* amorphous InGaZnO4 of low density (4.75 g/cm³), O atom (bonded to 1 In and 2 Ga; 3.42 Å from the defect) at interstitial H (charge +1; as a hydroxyl; nearest metals Ga at 2.5 Å, Ga at 2.7 Å, In at 2.8 Å, Ga at 3.3 Å and Ga at 3.9 Å): r²SCAN (remark: not checked against measurements; a learned potential made the glass; includes a lasting rearrangement of the glass; without the cell's charged background, about 0.2 eV higher per unit of positive charge; with the core hole its sign may differ) O 1s binding energy shift in the initial-state approximation, relative to the O mean in the pristine film 0.20 eV, defect-induced initial-state shift in the O 1s binding energy of the same atom -0.25 eV
* the gas-phase reaction [Zn(CF3)2]2 → 2 Zn(CF3)2: ωB97M(2)//PBE0-D3(BJ) (remark: not checked against measurements; the dimer is a loose pair) dissociation enthalpy ΔH at 298 K 49.0 kJ mol⁻¹
* amorphous Si3N4 with 4.3 NH2 and 4.3 NH per 100 Å² of surface, reaction N-H* + HfCp(NMe2)3 → N-Hf(C5H5)(NMe2)2* + HNMe2 (HfCp(NMe2)3 = (cyclopentadienyl)tris(dimethylamido)hafnium) at a full inhibitor layer of butylamine (bound by BuNH2 → C4H11N*; 1.7 per nm²), less one molecule per cell,, lateral cell area 1.16 nm², under 10 Pa of gas: transition-state theory on HSE06-D3(BJ)//r²SCAN+rVV10 (remark: not checked against measurements; a spectator ligand has slipped on or left its metal; its edge-sharing tetrahedra may be unusually reactive; one patch of a glass that a learned potential made; the slab has a lower form; with estimated vibrations) log10(r_net / s⁻¹) per site at 150 °C, competing reactions neglected -1.7, log10(r_net / s⁻¹) per site at 250 °C, competing reactions neglected -2.3, log10(r_net / s⁻¹) per site at 350 °C, competing reactions neglected -2.7
* wet-etch step in which aqueous HF2⁻ breaks the Zr-O bond of the ZrO2 cluster model Zr(OH)3-OZr(OH)3, extra explicit waters: 3, etchant: 1 M, path: new group binds to the metal first: r²SCAN-D4/SMD//B3LYP-D4 (remark: this method missed its lab check; includes the metal's uptake of water; the metal may hold too few waters; forms with a further bridge, which can be much lower, were left out) ΔG of INT3 vs. separated reactants (bond intact, new ligand other than H2O on the metal, 25 °C) -116.8 kJ mol⁻¹, fourth transition-state free energy with respect to infinitely separated reactants (2 hydrogen transfers, 25 °C) -85.9 kJ mol⁻¹, Gibbs energy of the fourth intermediate relative to the separated reactants (with the bond whole and a new group other than water on the metal, 25 °C) -87.6 kJ/mol, ΔG(TS5, Zr-O breaking) at 25 °C relative to separated reactants -73.1 kJ mol⁻¹, ΔG_PC relative to isolated reactants (T = 25 °C) -100.3 kJ mol⁻¹
* SiC (space group P63mc), double Shockley-type stacking fault (DSSF) with Zhdanov notation (6,2) on (0001), 4H polytype, Zhdanov notation read towards the Si face, 2% biaxial compressive strain in the plane: r²SCAN (remark: not checked against measurements) fault energy per unit area 20.9 mJ/m²
* OH-terminated α-cristobalite SiO2(101) bearing 4.9 single Si–OH groups per square nanometer, C atom (in C6H20HfN3O3Sn; bonded to 3 H and N; C-N 1.47 Å; one of 2 alike) of the adsorbed product of the step Sn-O-H* + Hf(NMe2)4 → Sn-O-Hf(NMe2)3* + HNMe2 (earlier: SnCl4 binds at O-H and loses Cl as HCl, then H2O replaces the grafted group's Cl with OH, releasing HCl (three times)), areal coverage of 0.61 per square nanometer: HSE06 ΔSCF on r²SCAN+rVV10 geometries (remark: its lab check passed, but had no case like this; the product may have lower forms) C 1s binding energy (referenced to the vacuum level of the adsorbate-free surface, calibrated to one measured line) 291.67 eV
* amorphous In-Zn mixed oxide with a molar In-to-Zn ratio of 1:1, O atom (neighbours Zn at 1.97 Å (which has 3 O), In at 2.24 Å (5 O), In at 2.28 Å (6 O), In at 2.31 Å (5 O); 2.75 Å from the defect) at an O vacancy holding one H (charge +1; as H on metal; the missing O was bonded to 2 In and 1 Zn; nearest metals Zn at 1.9 Å, In at 1.9 Å, In at 2.1 Å, Zn at 3.4 Å and Zn at 3.5 Å): LAK on r²SCAN geometries (remark: such values missed their lab check; a learned potential made the glass) electric quadrupole coupling constant C_Q of the O-17 nucleus 4.37 MHz, asymmetry parameter η of the electric field gradient tensor 0.37
* the gas-phase dissociative ionization e⁻ + InO2 → InO⁺ (as loosely held pieces) + O + 2 e⁻: B2GP-PLYP-D3(BJ)//ωB97X-D3(BJ) (remark: not checked against measurements) 0 K thermochemical threshold energy 11.18 eV
* rutile SnO2 (space group P42/mnm), C replacing O (C_O): r²SCAN (remark: this charge state isn't settled) Bader charge of the C atom in charge state +6 2.31 e, Bader charge of the C atom in charge state +4 2.30 e, Bader charge of the C atom in charge state -1 -1.24 e
* H2O on Si-terminated CoSi2(111): rev-vdW-DF2 (remark: this method missed its lab check on binding energies) ΔG of adsorption at 200 °C and a pressure of 10 Pa, harmonic adsorbate model 0.73 eV, ΔG of adsorption at 300 °C and a pressure of 10 Pa, harmonic adsorbate model 0.94 eV, ΔG of adsorption at 400 °C and a pressure of 10 Pa, harmonic adsorbate model 1.15 eV
* scission of SiCl2I2* into SiClI2* and Cl* on the (011) face of IrSi terminated by Si (axes b < a < c): r²SCAN+rVV10//rev-vdW-DF2 (remark: the same calculation in rev-vdW-DF2 missed its lab check; only an estimate, as no saddle converged) E_a from the adsorbed reactant 0.86 eV, transition-state energy relative to the gas-phase reactant -0.02 eV
* gaseous Al(iPr)Cl, name: chloro(isopropyl)aluminium: ωB97M-V//ωB97X-D3(BJ) (remark: not checked against measurements) vertical ionization energy 7.40 eV, vertical electron affinity (VEA) 1.22 eV, adiabatic EA 1.63 eV, VDE of the anion 1.90 eV